First-principles data

Zr2TiPt2Ni (P21/m); r2SCAN; energy of formation: -0.88 eV/atom
wolframite InNbO4; r²SCAN+rVV10 (remark: doubtful: it includes the strain energy of another functional's geometry); energy of formation: -2.50 eV/atom
NaAg2InCl6 (R3); r²SCAN+D3(BJ); energy of formation: -1.27 eV/atom
InAl2Ga2BP6 (Cm); LAK (remark: doubtful: it includes the strain energy of another functional's geometry); energy of formation: -0.42 eV/atom
CdZn3S4 (Pmn21); LDA; energy of formation: -0.77 eV/atom
Fr3Bi (Fm-3m); PET-MAD-S 1.6 (machine-learned potential); energy of formation: -0.26 eV/atom
TiGeN2O (Cc); MACE-MPA-0+D3(BJ) (machine-learned potential); energy of formation: -1.22 eV/atom
ordered CaAuMg1.5Zn0.5Ga (C2); PET-MAD-S 1.6 (machine-learned potential); energy of formation: -0.51 eV/atom
Sr4AgAu3Bi4 (P-43m); r2SCAN; energy of formation: -0.76 eV/atom
Ta3GaN (Cmcm); HSE06; energy of formation: -0.73 eV/atom
Ag6Au2Al (Immm); PBEsol; energy of formation: -0.09 eV/atom
InSbSTe2 (Pm), sheet, 1 layer; vdW-DF (remark: doubtful: it includes the strain energy of another functional's geometry); energy of formation: -0.19 eV/atom